According to PBEsol, Ir1 Mn1 Si1 (Pnma) has a heat of formation of -0.52 eV per atom.
At the MACE-MPA-0 (machine-learned potential) level, Co1 Ni1 Sn2 (P6/mmm) shows a heat of formation of -0.17 eV per atom.